{"compound": "U2CeO6", "space_group": "Immm, No. 71", "method": "r2SCAN+U", "bare plasma frequency ωpl [eV]": 0.53, "root-mean-square Fermi velocity [×10⁵ m/s]": 0.91, "ρ0 × λ [×10⁻¹⁶ Ω m²]": 173, "minimum plasma frequency [eV]": 0.45, "maximum plasma frequency [eV]": 0.64, "electrical resistivity times electron mean free path (ρ·λ) for transport along the best axis [×10⁻¹⁶ Ω m²]": 131}
{"compound": "Mo4V", "space_group": "R-3m, No. 166", "method": "r2SCAN meta-GGA", "bare plasma frequency ωpl [eV]": 7.02, "root-mean-square Fermi velocity [×10⁵ m/s]": 7.63, "ρ0 × λ [×10⁻¹⁶ Ω m²]": 7.99, "minimum plasma frequency [eV]": 6.94, "maximum plasma frequency [eV]": 7.06, "electrical resistivity times electron mean free path (ρ·λ) for transport along the best axis [×10⁻¹⁶ Ω m²]": 7.74}
{"compound": "WTi3", "space_group": "Fm-3m, No. 225", "method": "r2SCAN meta-GGA", "bare plasma frequency ωpl [eV]": 6.08, "root-mean-square Fermi velocity [×10⁵ m/s]": 4.10, "ρ0 × λ [×10⁻¹⁶ Ω m²]": 5.87, "transport spin polarization Pt [%]": 39}
{"compound": "Ti2Mn2RbO7", "space_group": "Imm2, No. 44", "method": "r2SCAN+U", "bare plasma frequency ωpl [eV]": 1.51, "root-mean-square Fermi velocity [×10⁵ m/s]": 3.61, "ρ0 × λ [×10⁻¹⁶ Ω m²]": 78.2, "minimum plasma frequency [eV]": 0.04, "maximum plasma frequency [eV]": 2.61, "electrical resistivity times electron mean free path (ρ·λ) for transport along the best axis [×10⁻¹⁶ Ω m²]": 26.1}
{"compound": "LiPdIn2", "space_group": "Fm-3m", "method": "r2SCAN meta-GGA", "bare plasma frequency ωpl [eV]": 7.12, "root-mean-square Fermi velocity [×10⁵ m/s]": 11.7, "ρ0 × λ [×10⁻¹⁶ Ω m²]": 12.1}
{"compound": "ZnPt3La2Ge4", "space_group": "P-4m2, No. 115", "method": "r2SCAN meta-GGA", "bare plasma frequency ωpl [eV]": 4.57, "root-mean-square Fermi velocity [×10⁵ m/s]": 6.46, "ρ0 × λ [×10⁻¹⁶ Ω m²]": 16.3, "minimum plasma frequency [eV]": 2.90, "maximum plasma frequency [eV]": 5.21, "electrical resistivity times electron mean free path (ρ·λ) for transport along the best axis [×10⁻¹⁶ Ω m²]": 12.9}
{"compound": "SnBiAgSe4", "space_group": "Imma, No. 74", "method": "r2SCAN+rVV10", "bare plasma frequency ωpl [eV]": 0.38, "root-mean-square Fermi velocity [×10⁵ m/s]": 2.13, "ρ0 × λ [×10⁻¹⁶ Ω m²]": 894, "minimum plasma frequency [eV]": 0.32, "maximum plasma frequency [eV]": 0.43, "electrical resistivity times electron mean free path (ρ·λ) for transport along the best axis [×10⁻¹⁶ Ω m²]": 759}
{"compound": "ZrMgLa2", "space_group": "P4/mmm, No. 123", "method": "r2SCAN meta-GGA", "bare plasma frequency ωpl [eV]": 4.05, "root-mean-square Fermi velocity [×10⁵ m/s]": 4.17, "ρ0 × λ [×10⁻¹⁶ Ω m²]": 13.3, "minimum plasma frequency [eV]": 3.39, "maximum plasma frequency [eV]": 4.34, "electrical resistivity times electron mean free path (ρ·λ) for transport along the best axis [×10⁻¹⁶ Ω m²]": 11.6}
{"compound": "GaIr5Sc2Si2", "space_group": "P4/mbm, No. 127", "method": "r2SCAN meta-GGA", "bare plasma frequency ωpl [eV]": 4.06, "root-mean-square Fermi velocity [×10⁵ m/s]": 5.80, "ρ0 × λ [×10⁻¹⁶ Ω m²]": 19.3, "minimum plasma frequency [eV]": 1.88, "maximum plasma frequency [eV]": 6.52, "electrical resistivity times electron mean free path (ρ·λ) for transport along the best axis [×10⁻¹⁶ Ω m²]": 7.82}
{"compound": "Y6P2NS3", "space_group": "C2/m, No. 12", "method": "r2SCAN meta-GGA", "bare plasma frequency ωpl [eV]": 3.43, "root-mean-square Fermi velocity [×10⁵ m/s]": 5.50, "ρ0 × λ [×10⁻¹⁶ Ω m²]": 24.4, "minimum plasma frequency [eV]": 3.24, "maximum plasma frequency [eV]": 3.65, "electrical resistivity times electron mean free path (ρ·λ) for transport along the best axis [×10⁻¹⁶ Ω m²]": 21.7}
{"compound": "CaIn4SnS8", "space_group": "R3m", "method": "r2SCAN+rVV10", "bare plasma frequency ωpl [eV]": 1.61, "root-mean-square Fermi velocity [×10⁵ m/s]": 2.96, "ρ0 × λ [×10⁻¹⁶ Ω m²]": 77.3, "minimum plasma frequency [eV]": 1.48, "maximum plasma frequency [eV]": 1.83, "electrical resistivity times electron mean free path (ρ·λ) for transport along the best axis [×10⁻¹⁶ Ω m²]": 58.8}
{"compound": "AlPt12Zr3", "space_group": "P4/mmm, No. 123", "method": "r2SCAN meta-GGA", "bare plasma frequency ωpl [eV]": 2.47, "root-mean-square Fermi velocity [×10⁵ m/s]": 3.64, "ρ0 × λ [×10⁻¹⁶ Ω m²]": 33.5, "minimum plasma frequency [eV]": 2.20, "maximum plasma frequency [eV]": 2.60, "electrical resistivity times electron mean free path (ρ·λ) for transport along the best axis [×10⁻¹⁶ Ω m²]": 30.8}
{"compound": "PdIrSr6", "space_group": "C2/m, No. 12", "method": "r2SCAN+rVV10", "bare plasma frequency ωpl [eV]": 2.30, "root-mean-square Fermi velocity [×10⁵ m/s]": 3.85, "ρ0 × λ [×10⁻¹⁶ Ω m²]": 38.9, "minimum plasma frequency [eV]": 1.98, "maximum plasma frequency [eV]": 2.53, "electrical resistivity times electron mean free path (ρ·λ) for transport along the best axis [×10⁻¹⁶ Ω m²]": 31.4}
{"compound": "Cu2AuAl2", "space_group": "C2/m", "method": "r2SCAN meta-GGA", "bare plasma frequency ωpl [eV]": 6.31, "root-mean-square Fermi velocity [×10⁵ m/s]": 10.2, "ρ0 × λ [×10⁻¹⁶ Ω m²]": 13.3, "minimum plasma frequency [eV]": 5.22, "maximum plasma frequency [eV]": 7.24, "electrical resistivity times electron mean free path (ρ·λ) for transport along the best axis [×10⁻¹⁶ Ω m²]": 10.4}
{"compound": "YNi3Cu9", "space_group": "C2/m", "method": "r2SCAN meta-GGA", "bare plasma frequency ωpl [eV]": 4.19, "root-mean-square Fermi velocity [×10⁵ m/s]": 4.36, "ρ0 × λ [×10⁻¹⁶ Ω m²]": 12.9, "minimum plasma frequency [eV]": 4.08, "maximum plasma frequency [eV]": 4.39, "electrical resistivity times electron mean free path (ρ·λ) for transport along the best axis [×10⁻¹⁶ Ω m²]": 11.8}
{"compound": "Bi2SnGa2", "space_group": "P4/mbm, No. 127", "method": "r2SCAN+rVV10", "bare plasma frequency ωpl [eV]": 6.74, "root-mean-square Fermi velocity [×10⁵ m/s]": 9.77, "ρ0 × λ [×10⁻¹⁶ Ω m²]": 11.2, "minimum plasma frequency [eV]": 6.18, "maximum plasma frequency [eV]": 7.74, "electrical resistivity times electron mean free path (ρ·λ) for transport along the best axis [×10⁻¹⁶ Ω m²]": 8.70}